formula  space group  method  median phonon energy weighted by contribution to the resistivity at 77 K [meV]
Sc2CoNiAl  Imm2  DFT-r2SCAN  18